Simulation summary

According to HSEsol, the (100) facet of scandium indium nitride Sc4InN5 (C2/m, #12) (13.8 Å film) has a theoretical E_g (direct) of 1.040 eV.